Simulation summary

HSE06 ΔSCF on r2SCAN+rVV10 geometries run on am-SiO2 with a surface OH concentration of 4.1 per nm², N atom (in a molecule with no bond to the surface; bonded to 2 C and Mo; one of 4 alike) of intact adsorbed Mo(NMe2)4, θ = 0.69 nm⁻² (remark: not checked against measurements; one small patch, and a learned potential made the glass; the surface is metastable, as it has a lower form; at best metastable, as a reacted form is lower) finished: core-level N 1s binding-energy shift (relative to N bonded to 2 C and Mo in gaseous Mo(NMe2)4) = 0.55 eV
HSE06 ΔSCF on r2SCAN+rVV10 geometries run on β-Si3N4 (0001) with surface densities of 6.0 nm⁻² for NH2 and 6.0 nm⁻² for NH, N atom (in ClH7HfN3Si; bonded to 2 H and Hf; accepting an H bond from N) of the adsorbed product of the step Hf-N-H* + SiH2Cl2 → Hf-N-SiH2Cl* + HCl (earlier: HfCl4 binds at N-H and loses Cl as HCl, then NH3 replaces the grafted group's Cl with NH2, releasing HCl (three times)), θ = 0.67 nm⁻² (remark: not checked against measurements; the product may have lower forms) finished: ΔBE(N 1s) vs. gas-phase NH3 (reference N bonded to 3 H) = -4.27 eV
HSE06 ΔSCF on r2SCAN geometries run on wurtzite GaN (P63mc), (As_N–v_N) defect complex, charge +3, atom: N with 4 Ga at 1.88 to 2.05 Å, 3.2 Å from the defect (remark: such values missed their lab check) finished: N 1s core-level shift relative to the perfect crystal = 1.39 eV
r2SCAN ΔSCF run on wurtzite AlN, (Mg_Al–O_N) defect complex, charge 0, atom: N with 3 Al at 1.84 to 1.85 Å and 1 Mg at 2.00 Å, 2.0 Å from the defect (remark: such values missed their lab check) finished: N 1s core-level shift relative to the perfect crystal = -0.68 eV, N 1s BE shift due to initial-state effects, relative to the perfect lattice = -0.68 eV, core-hole screening component of the nitrogen 1s XPS chemical shift vs. the defect-free crystal = 0.00 eV